{"formula": "reaction Ta((CH3)3CN)(N(CH3)2)3(NH3)* → Ta((CH3)3CN)(N(CH3)2)3* + NH3* on N-terminated ε-TaN(10-11)", "xc": "r2SCAN+rVV10//rev-vdW-DF2", "remark": "the same calculation in rev-vdW-DF2 missed its lab check", "forward activation barrier from the adsorbed reactant [eV]": 0.34}
{"formula": "reaction Al(N(CH3)2)(Cp)* → Al(N(CH3)2)* + (Cp)* on Al-terminated θ-CuAl2(001)", "xc": "r2SCAN+rVV10//rev-vdW-DF2", "remark": "the same calculation in rev-vdW-DF2 missed its lab check", "forward activation barrier from the adsorbed reactant [eV]": 0.62}
{"formula": "dissociation of SiHCl* into SiH* and Cl* on the Si-terminated HfSi(210) surface (lattice parameters b < c < a)", "xc": "r2SCAN+rVV10//rev-vdW-DF2", "remark": "the same calculation in rev-vdW-DF2 missed its lab check", "forward activation barrier from the adsorbed reactant [eV]": 0.13}
{"formula": "decomposition of surface-bound Mo(CO) to Mo* and CO* on Si-terminated Mo₅Si₃ (110)", "xc": "RPBE//rev-vdW-DF2", "forward activation barrier from the adsorbed reactant [eV]": 1.33}
{"formula": "the reaction CH4* → CH3* + H* on Ni-terminated δ-Ni2Si(100) (axes b < a < c)", "xc": "optB88-vdW//rev-vdW-DF2", "remark": "the same calculation in rev-vdW-DF2 missed its lab check", "forward activation barrier from the adsorbed reactant [eV]": 0.91, "apparent activation barrier, referenced to the gas-phase reactant [eV]": 0.65}
{"formula": "reaction AlH3(N(CH3)3)* → AlH3* + N(CH3)3* on Al/Sc-terminated Al3Sc(111) precovered with 10.3 Sc per nm²", "case": "in-plane cell area 1.16 nm²", "xc": "r2SCAN+rVV10//rev-vdW-DF2", "remark": "the same calculation in rev-vdW-DF2 missed its lab check on clean surfaces' barriers; may include the slab's own magnetism; it may split as it lands; further bonds break past the saddle", "forward activation barrier from the adsorbed reactant [eV]": 0.60}
{"formula": "MoCl₅* dissociation into MoCl₄* and Cl* on the Si-terminated (112) surface of tetragonal MoSi₂ with 19.4 preadsorbed Mo atoms per nm²", "case": "in-plane cell area 1.24 nm²", "xc": "rev-vdW-DF2", "remark": "this method missed its lab check on clean surfaces' barriers; the surface itself rearranges; the layer rearranges into a lower form than its reference; an adsorbed state may be short-lived; it may split as it lands; the saddle has no imaginary mode on a rigid slab; further bonds break past the saddle", "forward activation barrier from the adsorbed reactant [eV]": 0.19}
{"formula": "the reaction BHF2* → BF2* + H* on Mo(110)", "xc": "optB88-vdW//rev-vdW-DF2", "remark": "the same calculation in rev-vdW-DF2 missed its lab check", "forward activation barrier from the adsorbed reactant [eV]": 0.20, "apparent activation barrier, referenced to the gas-phase reactant [eV]": -0.92}
{"formula": "reaction AlH2(EtCp)* → AlH(EtCp)* + H* on Al/Co-terminated CoAl(110)", "xc": "RPBE//rev-vdW-DF2", "forward activation barrier from the adsorbed reactant [eV]": 0.05, "apparent activation barrier, referenced to the gas-phase reactant [eV]": -1.88}
{"formula": "reaction Al(N(CH3)2)3* → Al(N(CH3)2)2* + N(CH3)2* on Al/Rh-terminated RhAl(110) precovered with 12.4 F per nm²", "case": "in-plane cell area 1.77 nm²", "xc": "optB88-vdW//rev-vdW-DF2", "remark": "the same calculation in rev-vdW-DF2 missed its lab check on clean surfaces' barriers; the surface itself rearranges; the layer rearranges into a higher form than its reference, and a lower one may exist; an adsorbed state may be short-lived; the layer has a lower arrangement that the search missed; the layer rearranges into a lower form than its reference; may include a further rebuilding of the surface", "forward activation barrier from the adsorbed reactant [eV]": 0.35}
{"formula": "the reaction Ni(CH2CHCH2)(CH2CHCH)* → Ni(CH2CHCH2)* + CH2CHCH* on Si-terminated NiSi2(111)", "xc": "RPBE//rev-vdW-DF2", "forward activation barrier from the adsorbed reactant [eV]": 0.19}
{"formula": "the reaction O2* → 2 O* on Ir(111) precovered with 2.9 PF3 per nm²", "case": "1.03 nm² cell", "xc": "r2SCAN+rVV10//rev-vdW-DF2", "remark": "the same calculation in rev-vdW-DF2 missed its lab check on clean surfaces' barriers", "forward activation barrier from the adsorbed reactant [eV]": 0.23, "activation energy of the reverse reaction from the separately adsorbed products [eV]": 2.67, "ΔE_TS relative to the clean surface (gas-phase reference for both) [eV]": 0.04}
{"formula": "the reaction SiCl2* → SiCl* + Cl* on Si-terminated IrSi(011) (axes b < a < c)", "xc": "r2SCAN+rVV10//rev-vdW-DF2", "remark": "the same calculation in rev-vdW-DF2 missed its lab check", "forward activation barrier from the adsorbed reactant [eV]": 0.39, "apparent activation barrier, referenced to the gas-phase reactant [eV]": -3.16}
{"formula": "reaction RhCp(CO)2* → Rh(cyclo[CCHCHCHCH])(CO)2* + H* on Rh(111) precovered with 5.7 NH per nm²", "case": "in-plane cell area 1.57 nm²", "xc": "RPBE//rev-vdW-DF2", "forward activation barrier from the adsorbed reactant [eV]": 1.65, "apparent activation barrier, referenced to the gas-phase reactant [eV]": 1.18, "ΔE_TS relative to the clean surface (gas-phase reference for both) [eV]": 1.42}
{"formula": "NH₃* dissociation into NH₂* + H* on the Ru(0001) surface at an acac coverage of 1.9 nm⁻²", "case": "1.59 nm² cell, acac: acetylacetonate", "xc": "rev-vdW-DF2", "remark": "this method missed its lab check on clean surfaces' barriers; the barrier may be too high, as the path starts above the reactants' lowest state", "forward activation barrier from the adsorbed reactant [eV]": 1.76, "activation energy of the reverse reaction from the separately adsorbed products [eV]": 1.46}
{"formula": "the reaction CHCHCC* → CCHCC* + H* on Si-terminated PtSi(011) (axes b < a < c)", "xc": "RPBE//rev-vdW-DF2", "forward activation barrier from the adsorbed reactant [eV]": 2.10}